Simulation summary

Formula; Space group; System; Theory; Theoretical band gap [eV]; measured
Y₃Ag₈; -; (001) thin film, ~11 Å thick ({210} of the parent cubic lattice), outermost Ag replaced by Au; HSE12s; 0.00; -
(100)-oriented tetragonal Ag₂GaBS₄ surface; I4̄; film 5.5 angstroms in thickness; DFT-HSE06; 2.58; -
(100)-oriented orthorhombic ZrIrSi surface; Pnma; film 13.0 angstroms in thickness; DFT-PBEsol; 0.00; bulk ZrIrSi (C37 (Co2Si type), Pnma): band gap = 0 eV (a metal, no gap)
trigonal CoAuIn; P3m1; -; DFT-HSE06; 0.00; -
Sr5N2Se2; C2/m; (100) surface, 11.5 Å film; vdW-DF-cx; 0.86; -
Sc8Cd3Ag; C2/m; -; DFT-r2SCAN; 0.00; -
Rb₂NiSb₂; -; (100) thin film, ~7 Å thick, indexed on the ordered crystal's axes; HLE16; 0.83; -
orthorhombic Ta₃NbPt₅; Imm2; -; vdW-DF-cx; 0.00; -